Simulation summary

the reaction Ir(cod)Cp(g) + 13/2 N2H4(g) → Ir(s) + 13 HCN(g) + 15 H2(g), cod: 1,5-cyclooctadiene by rev-vdW-DF2 (remark: this method missed its lab check, putting depositions too far uphill) -> ΔE_el for the reaction 15.08 eV, reaction free energy at 200 °C with each gas at 1 bar -3.08 eV, reaction free energy at 300 °C with each gas at 1 bar -6.00 eV, reaction free energy at 400 °C with each gas at 1 bar -8.96 eV
reaction Ru(tmm)(CO)3(g) + 1/4 chd(g) → Ru(s) + 2/3 C6H6(g) + CH3CCH(g) + 3/2 CO2(g), chd: 1,3-cyclohexadiene, tmm: trimethylenemethane by r²SCAN+rVV10//rev-vdW-DF2 (remark: this method missed its lab check, putting depositions too far uphill) -> ΔE_el for the reaction 0.25 eV, reaction free energy at 200 °C with each gas at 1 bar -1.02 eV, reaction free energy at 300 °C with each gas at 1 bar -1.27 eV, reaction free energy at 400 °C with each gas at 1 bar -1.51 eV
reaction Zn(C2H5)2(g) + 1/2 [RhCl(CO)2]2(g) → Rh(s) + Zn(C2H5)Cl(g) + 1/2 C2H4(g) + 1/2 C2H6(g) + 2 CO(g) by r²SCAN+rVV10//rev-vdW-DF2 (remark: this method missed its lab check, putting depositions too far uphill) -> ΔE_el for the reaction 0.77 eV, reaction free energy at 200 °C with each gas at 1 bar -1.03 eV, reaction free energy at 300 °C with each gas at 1 bar -1.38 eV, reaction free energy at 400 °C with each gas at 1 bar -1.72 eV
reaction MoCp(CO)2(NO)(g) + 5 O2(g) → Mo(s) + 6 CO2(g) + CO(g) + 5/2 H2(g) + 1/2 N2(g) by optB88-vdW//rev-vdW-DF2 (remark: this method missed its lab check, putting depositions too far uphill) -> ΔE_el for the reaction -20.63 eV, reaction free energy at 200 °C with each gas at 1 bar -23.24 eV, reaction free energy at 300 °C with each gas at 1 bar -23.70 eV, reaction free energy at 400 °C with each gas at 1 bar -24.17 eV
MoSi2(s) formation via Mo(PF3)6(g) + 2 SiH2I2(g) → MoSi2(s) + 6 PF3(g) + 4 HI(g) by rev-vdW-DF2 (remark: this method missed its lab check, putting depositions too far uphill) -> ΔE_el for the reaction 3.91 eV, reaction free energy at 200 °C with each gas at 1 bar -1.67 eV, reaction free energy at 300 °C with each gas at 1 bar -2.71 eV, reaction free energy at 400 °C with each gas at 1 bar -3.73 eV
reaction Ni(iPr-dad)2(g) + 2 SiH4(g) → NiSi2(s) + iPr-dad(g) + CH3CHCH2(g) + CH2CCH2(g) + 2 HCN(g) + 6 H2(g), iPr-dad: 1,4-diisopropyl-1,4-diazabutadiene by rev-vdW-DF2 (remark: this method missed its lab check, putting depositions too far uphill) -> ΔE_el for the reaction 5.06 eV, reaction free energy at 200 °C with each gas at 1 bar -1.52 eV, reaction free energy at 300 °C with each gas at 1 bar -2.70 eV, reaction free energy at 400 °C with each gas at 1 bar -3.89 eV